| Formula | Space group | Case | Theory | Remark | Result |
|---|---|---|---|---|---|
| amorphous indium-gallium oxide (1:2 In:Ga) | - | Ga atom (bonded to 5 O; 3.58 Å from the defect) at interstitial H (charge -1; as H on metal; nearest metals Ga at 1.7 Å, Ga at 1.9 Å, In at 3.3 Å, Ga at 3.4 Å and Ga at 3.4 Å) | HSE06 on r2SCAN geometries | such values missed their lab check; a learned potential made the glass; usually not the lowest form at this charge | NQCC C_Q for Ga-71 20.3 MHz |
| the gas-phase protolysis Rh(CH2CHCHCH2)Cp + HI → Rh(CH2CHCHCH2)I + CpH | - | - | PW6B95-D3(BJ)//ωB97X-D3(BJ) | the same calculation in ωB97M-V missed its lab check on activation energies; the saddle lies below the separated products | enthalpic barrier at 298 K from infinitely separated reactants along the singlet reaction path 60.9 kJ/mol |
| precursor complex for the gas-phase YCl₃ + SiF₂ → Y(SiClF₂)Cl₂ insertion | - | singlet | ωB97M-V//ωB97X-D3(BJ) | not checked against measurements | H_rel (298 K, separated reactants as zero) -111.3 kJ/mol |
| a P vacancy near the interface of Al2O3 on In-terminated InP(001) | - | 2.0 Å into the InP from interface 1, the upper cation-terminated (001) face of InP against Al2O3, at a site bonded to 4 In | HISS | one site in one model; includes a wider rearrangement of the stack; the same calculation in HSE06 missed its lab check | effective correlation energy U (negative for negative-U behavior), charge state +2 -1.19 eV |
| hydroxylated α-Al2O3(0001), with 15.3 bridging OH per nm² | - | reaction O-H* + Ni(acac)2 → O-Ni(acac)* + Hacac (first ligand exchange), 1.37 nm² cell | RPBE//r2SCAN+rVV10 | not checked against measurements | reaction energy with both reactants and products at infinite separation 1.46 eV; ΔE_rxn from the separated reactants to the separated products, at the most favourable site found 1.36 eV; energy of reaction from isolated reactants to adsorbed products, before any product desorbs 1.80 eV; desorption energy of the gaseous product -0.34 eV |
| Ti | P6₃/mmc, #194 | interstitial N (Nᵢ) diffusion, in the fastest direction, within the (001) plane | r2SCAN+rVV10 + harmonic transition-state theory on rescaled r2SCAN geometries and vibrations | the same calculation in r2SCAN missed its lab check on diffusivities | log₁₀ D (D in m²/s) at 100 °C -39.5; log₁₀ D (D in m²/s) at 400 °C -24.4; log₁₀ D (D in m²/s) at 800 °C -17.3; diffusion Ea (local Arrhenius slope, 400 °C) 2.51 eV; common logarithm of the diffusion frequency factor D₀ in m²/s at 400 °C -5.6 |
| amorphous indium-gallium oxide (1:1 In:Ga) | - | Ga atom (bonded to 4 O; 3.42 Å from the defect) at an O vacancy (charge +2; the missing O was bonded to 1 In and 2 Ga; nearest metals Ga at 1.8 Å, Ga at 2.3 Å, In at 2.5 Å, In at 3.1 Å and In at 3.4 Å) | HSE06 on r2SCAN geometries | such values missed their lab check; a learned potential made the glass | NQCC C_Q for Ga-71 16.8 MHz |
| amorphous indium-zinc oxide (1:3 In:Zn) | - | O atom (neighbours Zn at 1.89 Å (which has 4 O), Zn at 1.94 Å (3 O), In at 2.08 Å (5 O); 2.73 Å from the defect) at an O vacancy with one H 3.0 Å away (charge -1; as H on metal; the missing O was bonded to 1 In and 3 Zn; the metals nearest to the vacant site are Zn at 1.4 Å, Zn at 1.5 Å, In at 2.1 Å, Zn at 2.5 Å and Zn at 3.2 Å) | LAK on r2SCAN geometries | such values missed their lab check; a learned potential made the glass; it may ionize in a larger cell; metals trap two of the electrons, and in HSE06 such forms are almost never as stable as charge +1 | C_Q (e²qQ/h) of ¹⁷O 4.18 MHz; quadrupolar asymmetry parameter ηQ 0.50 |
| amorphous Ga-Zn oxide (Ga:Zn = 2:1) | - | Ga atom (with a share of the trapped electrons; neighbours O at 1.87, 1.89 and 1.90 Å; nearest metal Ga at 2.63 Å; 1.45 Å from the defect) at an O vacancy (charge 0; the missing O was bonded to 3 Ga; nearest metals Ga at 1.4 Å, Ga at 1.6 Å, Ga at 2.0 Å, Zn at 3.4 Å and Ga at 3.5 Å) | DFT (r2SCAN) | not checked against measurements; a learned potential made the glass; with the core hole its sign may differ | Ga 1s XPS binding energy shift (initial-state approximation) referenced to the mean of all Ga sites in the defect-free film 0.05 eV; Ga 1s binding energy shift in the initial-state approximation, relative to the same atom without the defect 0.19 eV |
| reaction Cu(cod)* → Cu(cyclo[CCH2CH2CHCHCH2CH2CH])* + H* on Al/Cu-terminated θ-CuAl2(101) | - | cod: 1,5-cyclooctadiene | RPBE//rev-vdW-DF2 | - | energy barrier for the surface reaction from the adsorbed initial state 1.31 eV |
| non-crystalline ZrSiO₄ | - | reaction Si-O + H2 → Si-H + H-O of one molecule with one Si-O bond, at one 1.65 Å bond picked as typical, with the attacked Si bonded to 4 O, and the leaving O to 1 Si and 2 Zr at angles of 98° and 139° to the bond | PBE0-D3(BJ) on r2SCAN+rVV10 geometries | barely checked against measurements; a learned potential made the glass; probably about 0.2 eV too low, to judge by coupled cluster on molecules; the search is unsure in glasses with a metal; the attacked bond doesn't fully break | energy of the activated complex relative to the free gas and the bare glass 2.48 eV |
| product complex (PC) for Nb(CH₃O)₅ + HI → Nb(CH₃O)₄I + CH₃OH (protolysis, gas phase) | - | singlet | r2SCAN-D4//ωB97X-D3(BJ) | not checked against measurements | H_rel (298 K, separated reactants as zero) -92.8 kJ/mol |
| rutile SnO₂ | P4₂/mnm, #136 | Sn-site Rh (RhSn), charge 0, spin 1/2, about D2h symmetry, nucleus: Sn with 6 O at 2.06 to 2.07 Å, 5.87 Å from the atom with the most spin, mean of 4 alike | hybrid DFT (HSE06) | the isotropic part lacks core polarization | smallest-magnitude principal value of the ¹¹⁹Sn hyperfine tensor 1.99 MHz; principal ¹¹⁹Sn hyperfine coupling constant of intermediate magnitude 2.18 MHz; largest-magnitude principal value of the ¹¹⁹Sn hyperfine tensor 2.21 MHz |
| monoclinic HfO₂ | P2₁/c, #14 | Hf-site Sc (ScHf) | DD-RSH-CAM | a further charge may be stable; this method missed its lab check | highest stable defect charge state 2 e |
| (101)-oriented alpha-cristobalite SiO₂ with 4.9 Q3 Si-OH surface sites per nm² | - | band of the Si-O stretch of OH bonded to Ru and Si (one mode per cell) at the reacting site after the step O-Ru(EtCp)* + N2H4 → O-Ru(NHNH2)* + EtCpH (earlier: Ru(EtCp)(dmpd) binds at O-H and loses dmpd as Hdmpd; dmpd = 2,4-dimethylpentadienyl), 1.6 nm² cell | rev-vdW-DF2 | the product may have lower forms | average bond length for the stretching mode 1.677 Å |
| Al₄Sb₃As | P4̄3m, #215 | Al-site Er (ErAl), an ordered alloy | r2SCAN+rVV10 | - | Bader charge of the Er atom in charge state 0 1.65 e |